| crystal | symmetry | system | method | remark | result |
|---|---|---|---|---|---|
| Hf3WO8 | Cmmm | (100) surface, 10.2 Å film | PET-OMat-S (machine-learned potential) | - | surface formation energy 1.2 J/m2 |
| monoclinic BaSbCl(010) slab | Cc | 5.3 Å film | PET-OMat-S+D3(BJ) (machine-learned potential) | doubtful: the cells may differ in a second way, such as a distortion that only some of them made, so their differences needn't come from the stated change | surface formation energy -0.1 J/m2 |
| HfPdSi | Pnma | Cu substituting for Pd, 1 in 8 | PBEsol | - | unit-cell edge length a 6.507 Å; lattice constant b 3.867 Å; unit-cell parameter c 7.502 Å; average nearest-neighbor distance at the 12-coordinate dopant site 2.789 Å; ΔV/V (per-atom volumes) -0.576 % |
| trigonal WMoSe2Te2 | P3m1 | Sb substitutional on W (next to 6 Se), 16.7% Sb | r2SCAN | doubtful | total magnetic moment per cell 0.132 μB; largest atomic spin magnetic moment 0.043 μB |
| tetragonal LaNbO4 (lanthanum niobate) | I41/a | (001) facet, 8.8 Å film | PBE | - | ionization potential (IP) 6.9 eV |
| hexagonal Ti4SiPd(11-20) slab | P-6m2 | 9.0 Å film | PBEsol | - | vacuum work function 4.2 eV |
| brucite MgH2O2 | P-3m1 | sheet, 3 layers | PBE+D3(BJ) | - | distance between the outermost atomic planes 13.24 Å; average spacing between adjacent layers 4.608 Å |
| diamond-cubic Ge | Fd-3m | neutral Cu interstitial, 32-atom cell, from the pure elements | MACE-MPA-0 (machine-learned potential) | - | defect formation energy 1.6 eV |
| HfZrGe2O8 | I-4 | P substituting for O (site 1 of 2), 1 in 16 | SevenNet-0 (machine-learned potential) | - | substitution energy E_sub 6.5 eV |
| Zr2HfGeO8 | I-4 | N substituting for O (3-fold site), 1 in 16 | PBEsol | - | total magnetic moment per cell 0.999 μB |
| L12 Pt3Zn | - | - | r2SCAN+rVV10 | - | DOS within ~0.2 eV of EF 0.866 states/eV per atom; mean Fermi velocity ⟨vF⟩ 4.270 10⁵ m/s |
| trigonal CdZn2S3 | P3m1 | As substitutional on S (next to 1 Cd and 3 Zn), 8.33% As | PBE | doubtful: the moment doesn't fit the electron count, so bands are partly filled on this k-mesh | total magnetic moment per cell 0.556 μB; largest atomic spin magnetic moment 0.134 μB |
| rhombohedral Y2CoAgBi2(11-20) slab | R3m | 7.0 Å film | PET-OMat-S (machine-learned potential) | - | surface formation energy 0.8 J/m2 |
| SnGeSe2 | Pmc21 | sheet, 2 layers | rev-vdW-DF2 | - | mean NN distance 2.631 Å; distance between the outermost atomic planes 8.442 Å; average spacing between adjacent layers 5.613 Å |
| InGaSe2 | P3m1 | Zn substituting for Ga (site 1 of 2), 1 in 8 | PET-OMat-S+D3(BJ) (machine-learned potential) | - | substitution energy E_sub 0.4 eV |
| MgCd2ZnO4 | Pm | neutral Zn-on-Cd antisite (site 1 of 2), 32-atom cell, from the pure elements | r2SCAN | - | defect formation energy -0.8 eV |
| In3Al2PAs4 | Cm | - | PET-OMat-S (machine-learned potential) | - | min. optical phonon freq. at Γ (imag. as negative) 50.02 cm^-1 |
| orthorhombic TiPtSi | Pnma | Al substitutional on Si, 1 in 8 | PBEsol | - | substitution energy E_sub 0.8 eV |
| trirutile lithium hexafluorotitanate | - | Fe substitutional on Ti, 1 in 4 | r2SCAN | - | unit-cell edge length a 4.633 Å; unit-cell parameter c 8.809 Å; average nearest-neighbor distance at the 6-coordinate dopant site 1.837 Å; ΔV/V (per-atom volumes) -0.338 % |
| Tl2O | R-3m | sheet, 3 layers | LDA | - | electron affinity (EA) 4.3 eV |
| cubic HgTe (mercury telluride) | F-43m | - | LDA | - | theoretical occupied-unoccupied gap 0.000 eV |
| InGaAl4P6 | Cm | - | GFN1-xTB (tight binding) | - | Hill-averaged shear modulus GH 34.13 GPa; VRH Young's modulus 88.12 GPa; Γ-point frequency of the computational cell's topmost phonon branch 396.9 cm^-1; ΔE_mix vs. Imm2 GaAl2P3 and Imm2 InAl2P3 -16.24 meV atom⁻¹ |
| tetragonal AgCuIn4 | I422 | neutral vacant In site, 24-atom cell | r2SCAN | - | DOS within ~0.4 eV of EF 0.396 states/eV per atom |
| cubic Si5C3 | P-43m | neutral C on the Si site (next to 4 Si), 32-atom cell, Si-rich | PBE | doubtful: it includes the strain energy of another functional's geometry | defect formation energy -3.7 eV |